gaseous CoCp(NMe3)⁺, quartet, cation of: (cyclopentadienyl)(trimethylamine)cobalt
functional: ωB97X-D3(BJ)
shortest distance from the central cobalt atom to a ligand carbon atom: 2.128 Å
center-to-ligand d_max(Co–C): 2.259 Å
Co–N distance: 2.010 Å
cyclopentadienyl–cobalt–nitrogen angle: 146 °